GaAs, antisite arsenic on the gallium sublattice complexed with a substitutional magnesium impurity at the gallium site, charge +1, atom: As with 4 As at 2.44 to 2.49 Å, part of the defect by r2SCAN ΔSCF (remark: such values missed their lab check; one k-point can split like atoms by about 0.3 eV; less sure, as charge may have moved towards the hole) -> As 3d core-level shift relative to the perfect crystal 2.18 eV, core-hole screening component of the arsenic 3d XPS chemical shift vs. the defect-free crystal -0.23 eV
2H-WS2 [P63/mmc], N on S's site next to N on S's site, 2H polytype, at the measured lattice, charge 0, Cs symmetry, local vibrational mode: the 2nd highest of 8, shared by the defect's N and N by PBEsol -> harmonic vibrational frequency 608 cm⁻¹